## clean Ge(001)-2×1, reaction B(CH3)3(g) → B(CH3)2* + CH3* (dissociative adsorption; the two halves go to the two atoms of one dimer) at whichever two nearby dimer atoms give the lowest path (bare Ge and bare Ge), 2.56 nm² cell
r²SCAN+rVV10 results
remark: not checked against measurements
adsorption energy before reaction (negative if bound): -0.49 eV
reaction energy relative to the separated reactants: -1.24 eV

## OH-functionalized amorphous SiO2 (4.1 groups/nm²), reaction (O)2AlCl* + H2O → (O)2Al(OH)* + HCl (co-reactant's ligand exchange; following O-H* + AlCl3 → O-AlCl2* + HCl and then O-H* + O-AlCl2* → (O)2AlCl* + HCl; the grafted Al is bonded to two O and one OH of the surface), simulation box cross-sectional area: 1.45 nm2
HSE06-D3(BJ)//r²SCAN+rVV10 results
remark: not checked against measurements; includes a rearrangement of the surface; one patch of a glass that a learned potential made
reactant adsorption energy (negative if bound): -1.35 eV

## (110)-oriented silicon in which every top surface atom carries one H atom, etch step Cl2(g) → Cl (on a further Si) + Cl (on the site's own Si and its neighbour Si), with the surface's Si-Si and Si-Si parted (the first reaction of Cl2 near the Si-Si back bond of (*Si)(*SiH)2SiCl), simulation box with 1.25 nm² in-plane area
HSE06-D3(BJ)//r²SCAN+rVV10 results
remark: not checked against measurements
reactant adsorption energy (negative if bound): -0.21 eV
reaction energy from separated reactants to product: -0.59 eV